crystal; symmetry; case; method; remark; result
Bi2SiO5; Cmc21; Pb on Bi's site; DD-RSH-CAM; -; "transition level above valence band (+1/-1) 1.59 eV; transition level below conduction band (+1/-1) 3.33 eV"
Na3ScF6; P21/c; (10-1) surface, ending in F over F, from the bulk band edges; HSE06 hybrid DFT; -; ionization energy 9.82 eV
Sr2AlGeP; P21/m; Ge vacancy; r2SCAN+rVV10 with HSE06 band edges; further charges may be stable; "unpaired electrons (charge +2) 0.00; unpaired electrons (charge +1) 1; unpaired electrons (charge 0) 0.00"
PdP2O6; C2/c; Pd vacancy, in the growth that favours it most; r2SCAN with HSE06 band edges; The perfect crystal gains by a distortion that a defect or a carrier set off in another calculation, so it is probably unstable at 0 K, and these numbers are for the undistorted form; formation energy with Fermi level in mid gap 2.70 eV